DFT results

crystal	case	method	ΔE vs. the undeformed cell [meV atom⁻¹]	σ (uniaxial, tension positive) [GPa]
auricupride (Cu3Au)	+2% uniaxial strain along [001]	EAM (force field)	1.495	1.885